Computed values

Calculations on solid In(C9H11F6N2O)(Me)2 (C9H11F6N2O has SMILES CN(C)CCN=C(C=C([O-])C(F)(F)F)C(F)(F)F) (molecular crystal, space group P21/c, 4 formula units per primitive cell, an ordered model of a disordered crystal) with rev-vdW-DF2 yield a minimum intermolecular In–C distance of 3.74 Å.